DFT results

DFT (r2SCAN) predicts that the Zr-Ir-Cu compound Zr₆Ir₅Cu (Immm) has a states at the Fermi level of 0.83 per eV per atom.

DFT (r2SCAN) predicts that Ta3V8Pt (R3m) has a states at the Fermi level of 0.88 per eV per atom.

DFT (r2SCAN) gives LaYIr4Si4 (P4/mmm) a states at the Fermi level of 0.35 per eV per atom.

DFT (r2SCAN) predicts that Sr2Pd2In (C2/c) has a states at the Fermi level of 0.31 per eV per atom.

DFT (r2SCAN) predicts that NbV3C2As2 (P3m1) has a states at the Fermi level of 0.51 per eV per atom.

DFT (r2SCAN) gives the Mg-Rh-Ga compound Mg₄RhGa (I4/mcm) a states at the Fermi level of 0.33 per eV per atom.

DFT (r2SCAN) gives the Li-Au compound Li₃Au₅ (Cmmm) a states at the Fermi level of 0.23 per eV per atom.

DFT (r2SCAN) predicts that strontium iridium silver nitride (Sr₂IrAgN) (P4/mmm) has a states at the Fermi level of 0.37 per eV per atom.

DFT (r2SCAN) gives strontium iridium gallium germanide (Sr₂Ir₄Ga₃Ge) (P4̄m2) a states at the Fermi level of 0.45 per eV per atom.

DFT (r2SCAN) predicts that the Au-In-Sn compound Au₃InSn₂ (I4/mmm) has a states at the Fermi level of 0.42 per eV per atom.

DFT (r2SCAN) gives LaRh₆GeAs₃ (P6̄m2) a states at the Fermi level of 0.50 per eV per atom.

DFT (r2SCAN) predicts that CoRh4Ir5 (P4/mmm) has a states at the Fermi level of 1.07 per eV per atom.

DFT (r2SCAN) predicts that the Y-Ru-Ga compound Y₁₀RuGa₃ (P6₃/mmc) has a states at the Fermi level of 0.84 per eV per atom.

DFT (r2SCAN) predicts that V3W (Fm-3m) has a states at the Fermi level of 1.20 per eV per atom.

DFT (r2SCAN) predicts that the Zr-Pt-Cu compound ZrPt₆Cu₅ (Cmmm) has a states at the Fermi level of 0.36 per eV per atom.

r2SCAN+rVV10 predicts that scandium bismuth telluride (Sc₃Bi₂Te) (C2/m) has a states at the Fermi level of 0.39 per eV per atom.